Calculated properties

| compound | space group | theory | DMC correction to E_coh [eV/atom] |
|---|---|---|---|
| Be₁₁B₂C₅ | P3m1, No. 156 | diffusion Monte Carlo on cohesion (with LDA's fixed nodes, against r2SCAN+rVV10) | -0.40 |
| BrF2 | P1 | diffusion Monte Carlo on cohesion (with LDA's fixed nodes, against r2SCAN+rVV10) | -0.29 |